Y2GeSiO7 (space group Cm)
functional: r2SCAN
remark: doubtful
hole mass (harmonic mean over directions): 2.814 m_e

Pb2SnTi3O9 (space group P4/mmm, No. 123)
functional: PBE0
theoretical band gap: 3.08 eV

ordered CrSe0.5Te0.5 (space group P-6m2, No. 187)
functional: PBEsol
theoretical band gap: 0.00 eV

Sn4S7Se (space group P3m1), -1.2% biaxial strain in the (0001) plane
functional: LDA
remark: doubtful: it includes the strain energy of another functional's geometry
energy relative to the unstrained cell: -2.592 meV/atom

ordered Sn0.5Ge0.5O2 (space group Cmmm, No. 65)
functional: LDA
lowest optical phonon at the zone centre (negative if imaginary): 114.9 cm⁻¹

Ba2SrHf3O9 (space group Amm2), on the lattice of Ba2SrTi3O9
functional: vdW-DF-cx
electron effective mass: 0.42 m_e

CSiO4 (space group I4_1md, No. 109), +1.2% uniaxial deformation along [110]
functional: HSE06@PBE
theoretical band gap: 7.05 eV

ordered CdS0.25Se0.5Te0.25 (space group P3m1, No. 156), +0.75% (0001) biaxial strain
functional: r2SCAN
lattice constant a: 4.404 Å
lattice constant c: 14.18 Å
density: 5.351 g/cm³
mean distance to the nearest neighbour: 2.648 Å
shortest distance from Se to its first shell of neighbours: 2.668 Å
longest distance from Se to its first shell of neighbours: 2.677 Å